{"compound": "a-InGaZnO4", "system": "O atom (bonded to 2 In and 1 Ga; 2.58 Å from the defect) at an O vacancy holding one H (charge -1; as H on metal; the missing O was bonded to 1 In and 3 Zn; nearest metals In at 1.4 Å, Zn at 2.2 Å, Zn at 2.4 Å, Zn at 3.0 Å and In at 3.2 Å)", "method": "r²SCAN", "remark": "not checked against measurements; a learned potential made the glass; metals trap two of the electrons, and in HSE06 such forms are almost never as stable as charge +1; includes a lasting rearrangement of the glass; without the cell's charged background, about 0.2 eV higher per unit of positive charge; with the core hole its sign may differ", "initial-state O 1s core-level binding energy shift relative to the O average in the defect-free film [eV]": 0.16, "initial-state O 1s core-level binding energy shift relative to the same atom in the defect-free structure [eV]": 0.46}